Simulation summary

formula  symmetry  system  method  remark  result  experimental value
Sc3Ga4  Immm, #71  (110) facet  DFT (PBEsol)  -  work function 3.9 eV  -
Cr2O3(0001)/rhombohedral Al2O3(0001)  -  -  r2SCAN+rVV10 with HSE06 band edges  -  valence offset (film less substrate) 1.35 eV; conduction offset (film less substrate) -2.30 eV  -
Ge/GaP, pseudomorphic on GaAs0.5P0.5(110)  -  -  HSE06+SOC  -  hole barrier from the first layer into the second 1.13 eV; calculated first layer's gap 0.556 eV; calculated second layer's gap 2.10 eV  the interface of Ge with GaP: valence band offset 0.8 eV (Ge's edge is the higher, Ge overlayer on f substrate, photoemission)
As2Te3(001)/K2Se3(100)  -  -  r2SCAN+rVV10 with HSE06 band edges  -  valence offset (film less substrate) 0.942 eV; conduction offset (film less substrate) 0.124 eV  -
ScPdSb(100) covered by YSb(100)  -  -  r2SCAN+rVV10  this method failed a lab check: work of separation  work of separation 2.01 J/m²  -
Al0.9Ga0.1O1.5 in contact with GaN  -  -  dielectric-dependent PBE0  a learned potential made the glass  calculated insulator gap 6.80 eV  -
GaSb(100)/MgSiAs2(101)  -  -  r2SCAN+rVV10 with HSE06 band edges  -  valence offset (film less substrate) 1.04 eV; conduction offset (film less substrate) -0.101 eV  -
F-43m CdSe(110) on Aea2 Si2CN4(100)  -  -  r2SCAN+rVV10  -  work of separation 0.511 J/m²; shortest distance across 2.21 Å; interface dipole 0.203 eV  -
Al0.0625Ga0.9375As0.375P0.625/InAlP (6.25% In), pseudomorphic on GaAs(001)  -  -  HSE06+SOC  -  electron barrier from the first layer into the second -0.451 eV; hole barrier from the first layer into the second 0.666 eV; calculated first layer's gap 1.71 eV; calculated second layer's gap 1.92 eV  -
CaH2(001)/ZnTe(110)  -  -  r2SCAN+rVV10 with HSE06 band edges  -  valence offset (film less substrate) -1.72 eV; conduction offset (film less substrate) 0.371 eV  -
B1 LaTe  -  -  r2SCAN meta-GGA  -  shear modulus 23 GPa; Young's modulus 62 GPa  -
cubic ZnS(100)/K3OI(100)  -  -  r2SCAN+rVV10 with HSE06 band edges  -  valence offset (film less substrate) 0.0927 eV; conduction offset (film less substrate) 1.14 eV  -
YSi/CdZnTe2(110) Schottky contact  -  -  r2SCAN meta-GGA  -  interface energy -0.0316 J/m²  -
Ti3C2Cl2 contact to single-layer MoTe2  -  -  r2SCAN+rVV10 with HSE06 band edges  this method failed a lab check: a barrier's change between two contacts, against spectra  electron barrier 0.881 eV; hole barrier 0.495 eV  -
NdB6(111) covered by Mo2N(001)  -  -  r2SCAN+rVV10  -  work of separation 2.24 J/m²; shortest distance across 1.60 Å; contact potential -0.414 eV  -
F-43m AlP(110) on P213 FeSi(110)  -  -  r2SCAN+rVV10  -  work of separation 1.94 J/m²; shortest distance across 2.16 Å; interface dipole -0.670 eV  -
CaSi/SiGe(001) Schottky contact  -  -  r2SCAN with HSE06 band edges  -  electron barrier 0.706 eV; hole barrier 0.329 eV  -
cubic HfO2(110) covered by HfSiS(001)  -  -  r2SCAN+rVV10  -  shortest distance across 2.72 Å; interface dipole 0.119 eV  -
GaAs(110) covered by TiSi2(111) (Fddd)  -  -  r2SCAN+rVV10  -  shortest distance across 2.36 Å; interface dipole 0.168 eV  -
Ba0.5Pb0.5HfO3/Ba0.5Pb0.5Hf0.5Ti0.5O3, pseudomorphic on BaHf0.25Ti0.75O3(001)  -  -  a dielectric-dependent hybrid+SOC  this method failed a lab check: barrier for electrons  electron barrier from the first layer into the second -0.366 eV  -
Si(111) covered by Ti4O5(101)  -  -  r2SCAN+rVV10  this method failed a lab check: work of separation  work of separation 3.28 J/m²  -
Im-3m Nb(110) on F-43m InSb(110)  -  -  r2SCAN+rVV10  this method failed a lab check: work of separation  work of separation 2.28 J/m²  -
InGaP (50% In)/In0.375Al0.3125Ga0.3125P, pseudomorphic on GaAs(001)  -  -  HSE06+SOC  -  electron barrier from the first layer into the second -0.00325 eV; hole barrier from the first layer into the second 0.160 eV; calculated first layer's gap 1.94 eV; calculated second layer's gap 2.10 eV  -
Ti3Ni2Zn3  P4/mmm, #123  -  r2SCAN meta-GGA  -  net moment 0.0 μB per atom  -
InSb(110) covered by NbAu2(10-11)  -  -  r2SCAN+rVV10  this method failed a lab check: work of separation  work of separation 1.67 J/m²  -
InBr(010)/BaO(100)  -  -  r2SCAN+rVV10 with HSE06 band edges  -  valence offset (film less substrate) 1.07 eV; conduction offset (film less substrate) -0.855 eV  -
NaMgAs(001) covered by Y2Ti2O7(100)  -  -  r2SCAN+rVV10  -  work of separation 0.740 J/m²; shortest distance across 2.11 Å; interface dipole 0.933 eV  -
Sc4In2O9  P-3c1, #165  -  r2SCAN meta-GGA  -  density 5.08 g/cm³; energy above competing phases 45 meV/atom; cohesive energy 6.24 eV/atom  -
Tl(0001) contact to single-layer PtTe2  -  -  r2SCAN+rVV10 with HSE06 band edges  this method failed a lab check: a barrier's change between two contacts, against spectra  electron barrier 0.545 eV; hole barrier 0.107 eV  -
In2O3(110) covered by Dy2O3(110)  -  -  r2SCAN+rVV10  -  work of separation 3.11 J/m²; shortest distance across 2.18 Å; interface dipole -1.60 eV  -
Er2MgGa2  P4/mbm  partner: GaN(10-10), face: (2 1 1)  r2SCAN meta-GGA  -  work of adhesion to GaN(10−10) by r2SCAN 2.38 J/m²  -
β-(Al0.625Ga0.375)2O3/β-(Al0.25Ga0.75)2O3, pseudomorphic on β-Al1.5Ga0.5O3(−201)  -  -  a dielectric-dependent hybrid+SOC  -  electron barrier from the first layer into the second -0.758 eV; calculated first layer's gap 6.75 eV; calculated second layer's gap 5.75 eV  -